Calculations on a single Ge adatom on Zr(0001) with DFT-PBEsol yield a shortest distance to an Zr atom at the transition state of the lowest-barrier hop of 2.65 angstrom, a perpendicular height at the transition state for the most favourable hop, referenced to the clean surface's highest atom of 1.86 angstrom and a magnitude of the adatom's Hirshfeld spin moment at the transition state of the lowest-barrier hop of 0.00 μ_B.